Task: estimate the r2SCAN+D3(BJ)-ATM result for CsVOBrCl3 (space group P1) (remark: doubtful: it includes the strain energy of another functional's geometry).
Answer: ΔE_mix vs. C2 CsVOCl4 and C2 CsVOBr4 2.169 meV/atom